the reactant complex (RC) for the addition reaction MoO₂I₂ + CH₃OH → Mo(OHCH₂O)(OH)I₂ in the gas phase (spin multiplicity 1) was studied in r²SCAN-D4//ωB97X-D3(BJ) (remark: not checked against measurements), where its ΔH_298 with respect to the isolated reactants equals -32.1 kJ/mol.
Within ωB97M-V/SMD//B3LYP-D4, the third transition state in the aqueous cleavage of the Si-Si bond of Si(OH)F-Si on an edge of a ten-atom cage cut from silicon and capped with H, as on a (100) face (a cluster model of silicon) by OH⁻ (3 further explicit waters, etchant at 1 mol/L, associative path; at this point: H transfer) is found to have a charge of the central Si in Knizia's intrinsic atomic orbital scheme of 1.61 e and an IAO partial charge of the leaving silicon atom of -0.18 e.